Q: What does OFR2 give for Zn₂ZrTi₂SnO₁₀ (Cm, monoclinic) (remark: doubtful: it includes the strain energy of another functional's geometry)?
A: The alloy formation enthalpy from the Cm parent compounds Zn₂ZrTi₃O₁₀ and Zn₂ZrSn₃O₁₀ is 20.39 meV per atom.